Ba3Nb2O2(PO4)4 (space group P-1, No. 2)
functional: r2SCAN
elastic constant (C11): 97.9 GPa
elastic constant (C12): 36.7 GPa
elastic constant (C13): 29.7 GPa
elastic constant (C22): 102 GPa
elastic constant (C23): 45.3 GPa
elastic constant (C33): 94.0 GPa

LaMg4In2 (space group P42/mnm, No. 136)
functional: r2SCAN
remark: elastically unstable
elastic constant (C11): 28.9 GPa
elastic constant (C12): 72.4 GPa
elastic constant (C13): 33.1 GPa
elastic constant (C33): 89.7 GPa
elastic constant (C44): 29.6 GPa
elastic constant (C66): 24.1 GPa